DFT results

PBEsol+DMFT gives HfNbGaC (P-6m2, No. 187) a calculated bandgap of 0.0 eV.
DD-r2SCANH gives BaAs2O4 (R-3m, No. 166) a calculated bandgap of 3.9 eV.
HSE06 hybrid DFT gives CsPdBr3 (P6_3/mmc, No. 194) a calculated bandgap of 0.0 eV.
HSE06 hybrid DFT predicts that YCuS2 (P3m1) has a calculated bandgap of 2.5 eV.
r2SCAN meta-GGA gives C10H10AuN2Se8 (P-1) (on the lattice of C10H10AuN2S8) a calculated bandgap of 0.0 eV.
HSE06 hybrid DFT gives Pb2SnTiO6 (Fm-3m, No. 225) (+2.25% equibiaxial strain in (001), other strain components zero) a calculated bandgap of 3.5 eV.
r2SCANh gives n = 2 Ruddlesden–Popper Ba3Hf2S7 a calculated bandgap of 1.6 eV.
sX-LDA gives WMo2SiN2 (P4mm) a calculated bandgap of 0.0 eV.